DFT results

Task: estimate the r2SCAN meta-GGA result for Y2Ni3AuGa4 (space group P-4m2).
Answer: ΔHf -0.6 eV/atom

Task: estimate the r2SCAN+rVV10 result for Rb2SbCl3F2 (space group P-1).
Answer: distance to the convex hull 0.0 meV atom⁻¹, cohesive energy 3.49 eV/atom, ρ 3.57 g/cc and E_form (SOC) -2.215 eV/atom

Q: What does r2SCAN meta-GGA give for Ni4PtZn (space group Cmmm)?
A: The magnetic moment per atom is 0.5 μB per atom.

Task: estimate the r2SCAN+rVV10 result for ReCsBr4 (space group Pbca).
Answer: linear pressure coefficient of Eg -71.2 meV/GPa, theoretical dE_g/d ln V 0.82 eV, theoretical direct-gap volume deformation potential aV 0.71 eV, d(log moment)/d(log volume) 0.17 and bulk modulus under hydrostatic loading 11.5 GPa

Task: estimate the r2SCAN+U result for GaCrVO6 (space group P42nm).
Answer: magnitude of the Cr quadrupole coupling constant 23.4 MHz, highest Cr NQR frequency 13.0 MHz, Vzz(V) 1.93 ×10²¹ V/m², quadrupole asymmetry parameter for vanadium 0.99, magnitude of the V quadrupole coupling constant 2.43 MHz and highest V NQR frequency 0.465 MHz

Task: estimate the r2SCAN meta-GGA result for ZrMgSc2O (space group P4/mmm).
Answer: second-order elastic constant C11 163 GPa, second-order elastic constant C12 70.0 GPa, second-order elastic constant C13 65.2 GPa, second-order elastic constant C33 183 GPa, second-order elastic constant C44 66.7 GPa and second-order elastic constant C66 80.7 GPa

Q: What does r2SCAN meta-GGA give for Sc8CO3N3 (space group R-3m)?
A: The Fermi-level density of states is 0.31 per eV per atom.

Task: estimate the r2SCAN meta-GGA result for Rh5MgSc2B2 (space group P4/mbm).
Answer: second-order elastic constant C11 288 GPa, second-order elastic constant C12 122 GPa, second-order elastic constant C13 128 GPa, second-order elastic constant C33 293 GPa, second-order elastic constant C44 88.2 GPa and second-order elastic constant C66 103 GPa

Task: estimate the r2SCAN meta-GGA result for Pt3Mg2As (space group R-3m).
Answer: rigidity modulus 60.0 GPa, elastic modulus 159 GPa, Poisson's coefficient ν 0.33, ρ 11.7 g/cc, bulk modulus under hydrostatic loading 153 GPa and Ranganathan–Ostoja-Starzewski anisotropy index 0.84

Q: What does r2SCAN meta-GGA give for Cu4NiY5 (space group P4/mmm)?
A: The number of 4d electrons per yttrium atom in filled states is 2.3, the DOS-weighted average of E − EF over occupied Y 4d states is -2.00 eV, the number of 3d electrons per nickel atom in filled states is 8.9, the DOS-weighted average of E − EF over occupied Ni 3d states is -1.74 eV, the number of 3d electrons per copper atom in filled states is 9.7 and the DOS-weighted average of E − EF over occupied Cu 3d states is -3.17 eV.

Q: What does r2SCAN+rVV10 give for ordered Cd0.5Zn0.5SnAs2 (space group I-4)?
A: The number of 4d electrons per cadmium atom in filled states is 10, the Cd 4d-band center vs. VBM (occupied states) is -8.49 eV, the number of 3d electrons per zinc atom in filled states is 10, the Zn 3d-band center vs. VBM (occupied states) is -6.99 eV, the number of 5s electrons per tin atom in filled states is 1.3 and the Sn 5s-band center vs. VBM (occupied states) is -8.08 eV.

Q: What does r2SCAN+rVV10 give for Ce3PbK3S8 (space group R-3m)?
A: The DOS at EF with SOC is 0.97 per eV per atom.